First-principles data

gold tin arsenide (Au14SnAs) in Amm2 by r2SCAN meta-GGA => Fermi-level density of states g(E_F) in the presence of SOC 0.29 per eV per atom
barium nickel rhodium phosphide (BaNiRhP2) in I-4m2 by r2SCAN meta-GGA => electron occupation of the 3p subshell per phosphorus atom 4.0, E_F-referenced center of mass of the occupied P 3p partial DOS -4.21 eV
KAgTeBr6 in P312 by r²SCAN+rVV10 => first-neighbor distance r(Te–Br) 2.73 angstrom, first-neighbor distance r(Ag–Br) 2.85 angstrom, first-neighbor distance r(K–Br) 3.23 angstrom
alpha-ZnCl2 by r²SCAN+rVV10 => electron occupation of the 3d subshell per zinc atom 10, mean energy of the filled zinc 3d states measured from the valence band edge -4.99 eV, electron occupation of the 3p subshell per chlorine atom 5.6, mean energy of the filled chlorine 3p states measured from the valence band edge -1.63 eV
scandium palladium telluride (ScPd14Te) in P4/mmm by r2SCAN meta-GGA => average partial charge on scandium by Bader partitioning 1.66 e, average partial charge on palladium by Bader partitioning -0.15 e, average partial charge on tellurium by Bader partitioning 0.44 e
Sc2Rh4GaGe in P4/mmm by r2SCAN meta-GGA => CIE L* 73, a* 3, CIE b* 8, chroma in the CIE L*a*b* colour space 8
strontium lanthanum boride (SrLa2B18) in P4/mmm by r2SCAN meta-GGA => λ_dip (reflectance) 710 nm, reflectance at the dip 7 %
Ba-Ca-Pd-Bi compound Ba2CaPd4Bi3 in P-4m2 by r²SCAN+rVV10 => DOS at E_F 0.48 per eV per atom
GdThPd2 in Amm2 by r2SCAN meta-GGA => average volume per atom 23.7 A^3/atom
manganese cobalt indium nitride (Mn2CoInN) in P4/mmm by r2SCAN meta-GGA => CIE L* 73, a* 2, CIE b* 1, chroma in the CIE L*a*b* colour space 2
Sc2Cu4Be3 in Fmmm by r2SCAN meta-GGA => zz component of the Sc electric-field-gradient tensor in its principal axis system 0.77 ×10²¹ V/m², EFG asymmetry parameter η at the Sc site 0.90, absolute value of eQV_zz/h at the scandium nucleus 4.09 MHz, highest-frequency Sc NQR line 0.801 MHz, zz component of the Cu electric-field-gradient tensor in its principal axis system -1.56 ×10²¹ V/m², EFG asymmetry parameter η at the Cu site 0.77
Li4CrSbO6 in C2 by r²SCAN+U => shear modulus μ 71.6 GPa, modulus of elasticity 176 GPa, Poisson's ratio σ 0.23, mass density 4.50 g/cm3, bulk modulus −V(∂P/∂V) 108 GPa, universal anisotropy 1.2
Ni4PdPt3 in P4/mmm by r2SCAN meta-GGA => average Bader volume per Ni atom 10.0 Å³, average Bader volume per Pd atom 15.1 Å³, average Bader volume per Pt atom 16.6 Å³
potassium selenide (KSe3) in C2 by HSE06 hybrid DFT => theoretical VBM–CBM gap 1.17 eV
La-Co-Pt compound La8Co3Pt in P1 by r2SCAN meta-GGA => C44 9.6 GPa, C55 16.2 GPa, C66 10.3 GPa, C14 -4.1 GPa, C15 4.9 GPa, C16 -0.8 GPa
lithium magnesium chromium oxide (LiMgCrO4) in Cmcm by r²SCAN+U => ΔE to next VB (same spin) 0.00 eV
Bi2Sb2Te3 in R-3m by r²SCAN+rVV10 => C11 78.2 GPa, C12 22.4 GPa, C13 24.9 GPa, C33 37.3 GPa, C44 27.3 GPa, C14 15.4 GPa
Ba-Ca-Mg compound Ba5CaMg6 in Immm by r2SCAN meta-GGA => shear modulus μ 10.3 GPa, modulus of elasticity 25.8 GPa, Poisson's ratio σ 0.26, mass density 3.02 g/cm3, bulk modulus −V(∂P/∂V) 17.7 GPa, universal anisotropy 2.4
La-Cu-Au compound La2CuAu in Pmn21 by r2SCAN meta-GGA => heat of formation -0.52 eV per atom
Ca-Pd-Ga compound Ca3Pd2Ga2 in Pbcm by r2SCAN meta-GGA => electron occupation of the 4d subshell per palladium atom 9.5, E_F-referenced center of mass of the occupied Pd 4d partial DOS -3.22 eV, electron occupation of the 4s subshell per gallium atom 1.5, E_F-referenced center of mass of the occupied Ga 4s partial DOS -6.17 eV, electron occupation of the 4p subshell per gallium atom 2.9, E_F-referenced center of mass of the occupied Ga 4p partial DOS -1.81 eV
NiCu6Au in P4/mmm by r2SCAN meta-GGA => mean ε2 over 800–2500 nm (interband only, no Drude term) 54
Ba2Pd6AuSb in C2/m by r2SCAN meta-GGA => Fermi-level density of states g(E_F) in the presence of SOC 0.33 per eV per atom
Zr-Co-Ni-Al compound Zr3CoNi2Al3 in P-62m by r2SCAN meta-GGA => shear modulus μ 61.4 GPa, modulus of elasticity 162 GPa, Poisson's ratio σ 0.32, mass density 6.21 g/cm3, bulk modulus −V(∂P/∂V) 149 GPa, universal anisotropy 1.6
calcium yttrium telluride (CaY4Te5) in I4/m by r²SCAN+rVV10 => Ca-3d N(E_F) per eV per Ca atom 0.33, Y-4d N(E_F) per eV per Y atom 0.97, Te-5s N(E_F) per eV per Te atom 0.007, Te-5p N(E_F) per eV per Te atom 0.076